According to r2SCAN+rVV10, SnRbBr3 in Pnma, orthorhombic has a m*_DOS,e of 0.46 m_0, an electron effective mass in the lightest direction of 0.22 m_0, an effective electron mass m_n* in the direction of largest mass of 1.54 m_0, a vertical energy gap from the conduction band edge to the next band up of 0.19 eV, a m*_DOS,h of 0.18 m_0 and a lowest hole effective mass in any crystal direction of 0.17 m_0. At the r2SCAN+rVV10 level, SnBaCs2Te4 in I-42m, tetragonal shows a m*_DOS,e of 0.44 m_0, an electron effective mass in the lightest direction of 0.40 m_0, an effective electron mass m_n* in the direction of largest mass of 0.51 m_0, a vertical energy gap from the conduction band edge to the next band up of 1.60 eV, a m*_DOS,h of 2.77 m_0 and a lowest hole effective mass in any crystal direction of 1.67 m_0. According to r²SCAN, SnCaI4 in Pmma, orthorhombic has a m*_DOS,e of 1.37 m_0, an electron effective mass in the lightest direction of 0.08 m_0, a vertical energy gap from the conduction band edge to the next band up of 1.43 eV, a m*_DOS,h of 0.95 m_0, a lowest hole effective mass in any crystal direction of 0.33 m_0 and a highest hole effective mass in any crystal direction of 0.95 m_0. According to r2SCAN+U, Cr3Ga5O12 in I2_13, cubic has a m*_DOS,e of 0.40 m_0, a smallest splitting between the lowest and next conduction bands near the conduction band minimum of 0.40 eV, an electron effective mass in the lightest direction of 0.71 m_0, an effective electron mass m_n* in the direction of largest mass of 0.71 m_0, a vertical energy gap from the conduction band edge to the next band up of 0.53 eV and a m*_DOS,h of 13.58 m_0. At the r2SCAN+rVV10 level, SrAg2GeSe4 in I222 shows a m*_DOS,e of 0.48 m_0, an electron effective mass in the lightest direction of 0.36 m_0, an effective electron mass m_n* in the direction of largest mass of 0.45 m_0, a vertical energy gap from the conduction band edge to the next band up of 2.00 eV, a m*_DOS,h of 0.37 m_0 and a lowest hole effective mass in any crystal direction of 0.27 m_0. According to r²SCAN, ludwigite-type Mg2InO5B has a m*_DOS,e of 0.39 m_0, an electron effective mass in the lightest direction of 0.36 m_0, an effective electron mass m_n* in the direction of largest mass of 0.42 m_0, a vertical energy gap from the conduction band edge to the next band up of 1.44 eV, a m*_DOS,h of 5.44 m_0 and a lowest hole effective mass in any crystal direction of 2.74 m_0. At the r2SCAN+rVV10 level, SnRa3Se3S in Cmc2_1, orthorhombic shows a m*_DOS,e of 1.01 m_0, an electron effective mass in the lightest direction of 0.43 m_0, an effective electron mass m_n* in the direction of largest mass of 2.60 m_0, a vertical energy gap from the conduction band edge to the next band up of 0.20 eV, a m*_DOS,h of 2.35 m_0 and a lowest hole effective mass in any crystal direction of 0.90 m_0. According to r²SCAN, IrTeI in C2/m, monoclinic has a m*_DOS,e of 1.28 m_0, an electron effective mass in the lightest direction of 0.33 m_0, an effective electron mass m_n* in the direction of largest mass of 0.72 m_0, a vertical energy gap from the conduction band edge to the next band up of 0.56 eV, a m*_DOS,h of 1.16 m_0 and a lowest hole effective mass in any crystal direction of 0.55 m_0.